r2SCAN ΔSCF on r2SCAN+rVV10 geometries gives a surface Ta atom (bonded to 5 N, and to Si of the adsorbate; 0.6 Å below the adsorbate-free surface's top heavy atom) beside reacted SiH2I2 (split into H2ISi (on Ta) and I (on Ta)) on clean c-TaN(100) with a distorted structure (adsorbed at an areal density of 0.65/nm²) (remark: its lab check passed, but had no case like this; the thin slab distorts; the surface is metastable, as it has a lower form; the slab is probably too thin, so it may be 0.4 eV off; other products may be lower) a Ta 4f7/2 chemical shift referenced to the substrate's own Ta 4f7/2 line of -0.27 eV, an initial-state Ta 4f7/2 chemical shift referenced to the substrate signal of -0.37 eV and a final-state contribution to the Ta 4f7/2 core-level shift relative to the substrate peak of 0.10 eV.